Simulation summary

Formula  Space group  System  Method  Remark  Formation energy referenced to interstitial O beside a vacancy on the 1an Al site [eV]
Al3Pd2  P-3m1, No. 164  O at a vacancy of Pd near Pd on Al's site, replacing one 1a Al atom  DFT (r2SCAN)  not checked against measurements; probably only metastable against splitting into two defects  -0.47